Within PET-OMat-S (machine-learned potential), chalcopyrite AgGaSe2 is found to have a formation energy of -0.45 eV per atom. Experimentally, it has a formation enthalpy of -239.4 kJ/mol, or -0.6203 eV/atom (298 K, EMF).
Within GGA-PBEsol, Al2RuFeO6 [C2/m] (remark: doubtful) is found to have a formation energy of -1.18 eV per atom.
CsLi2FeO3 [Pmmn] was studied in PBE+U, where its formation energy equals -1.72 eV per atom.
Within PET-OMat-S (machine-learned potential), ordered InP0.4As0.6 [Imm2] is found to have a formation energy of -0.23 eV per atom.
SnZr2CGe2 [I-4m2] was studied in GGA-PBEsol, where its formation energy equals 0.03 eV per atom.
Within PET-MAD-S 1.6 (machine-learned potential), ZrS2 [P21/c] is found to have a formation energy of -1.77 eV per atom. In experiments on ZrS2 (hexagonal, P-3m1), the formation enthalpy is -577.4 kJ/mol (298 K).
Within rSCAN, In8P7As [Cm] (remark: doubtful: it includes the strain energy of another functional's geometry) is found to have a formation energy of -0.25 eV per atom.
KVTeO4 [P63] was studied in PBE+U, where its formation energy equals -1.86 eV per atom.